Computed values

KEuS2 in R-3m, #166, 151Eu Mössbauer effect / r²SCAN+rVV10 / isomeric shift of Eu referred to EuF3 -1.9 mm/s
LaFeZr2N4 in Cmcm, #63 / DFT-r2SCAN / average QTAIM charge of La 1.79 e / average QTAIM charge of Fe 0.88 e / average QTAIM charge of Zr 2.18 e / average QTAIM charge of N -1.76 e
Fe3O2(BO3) in Pnma / r²SCAN+U / conduction-band effective mass 44.00 m_0
ScNbSi2 in P2/c / DFT-r2SCAN / real relative permittivity (n² − k²) at 633 nm 3.8 / imaginary part of the relative permittivity at 633 nm 19
Cs3Ce2PuSe6 in C2/m, #12 / r²SCAN+rVV10 shifted to the HSE06 gap / calculated absorption onset relative to the band gap 0.32 eV / energy at which direct absorption first reaches 10 per micrometre 4.51 eV / 589 nm absorption coefficient due to k-conserving transitions 0.00 per μm / limiting efficiency of a 0.5-micrometre-thick solar cell based on the direct absorption spectrum 4.2 %
Ba5Pd2Zn5 in C2/m, #12 / DFT-r2SCAN / imaginary dielectric function ε_2 (interband only) at 3 eV 6.0 / imaginary dielectric function ε_2 (interband only) at 5 eV 3.2
WNiB2 in Pnma, #62 / DFT-r2SCAN / C44 232 GPa / C55 121 GPa / C66 205 GPa
Sc6MnAs2 in P-62m / DFT-r2SCAN / volume scaling exponent of the magnetic moment 0.99 / hydrostatic bulk modulus 73.9 GPa
USn2Se4 in Pbam, #55 / r²SCAN+rVV10 / U local moment 2.00 μB
CuAg9 in Pmmm, #47 / DFT-r2SCAN / width of the energy range where the principal components of Re ε differ in sign 0.00 eV / average interband ε₂ between 800 and 2500 nm 0.97
BaCu(SeO4)2 in P-1, #2 / DFT-r2SCAN / electron m* at 10° relative to the a axis 21 m_0
Cu7Zn2Ga2 in Imm2, #44 / DFT-r2SCAN / CIE L* 85 / colour parameter a* 6 / colour coordinate b* 13 / C* 15